Computed values

DFT (r2SCAN) run on AgRhS2 (P2_1/m, #11) finished: density = 5.90 g/cm³, cohesive energy = 4.02 eV/atom
DFT (r2SCAN) run on Na2GeS3 (Cmc21) finished: largest longitudinal piezoelectric stress coefficient = 0.40 C/m², largest longitudinal piezoelectric strain coefficient = 10.0 pC/N, largest longitudinal piezoelectric voltage coefficient = 124.5 mV m/N, largest piezoelectric shear coefficient = 11.7 pC/N, hydrostatic piezoelectric coefficient = 3.3 pC/N, largest coupling of a longitudinal thickness vibration = 4.0 %
DFT (r2SCAN) run on BaHg2CdZn (P4/nmm, #129) finished: volume = 26.8 Å³/atom
DFT (r2SCAN) run on ThNCl (P4/nmm, #129) finished: electronic permittivity = 5.49